First-principles data

formula  symmetry  method  max. atomic moment [μ_B]  volume magnetization μ0M [T]  ferromagnetic stabilization energy relative to the lowest competing magnetic order [meV per magnetic atom]
stibivanite (VSb2O5)  C2/c  r²SCAN+U  0.69  0.00  -3